At the PBEsol level, trigonal CdHg5Te6 [P31m] (sheared by +1.5% between the [1-100] and [0001] axes) shows a mean nearest-neighbor separation of 2.818 Å, a min. Hg–1NN distance of 2.818 Å and a d_max from Hg to its first coordination shell of 2.827 Å.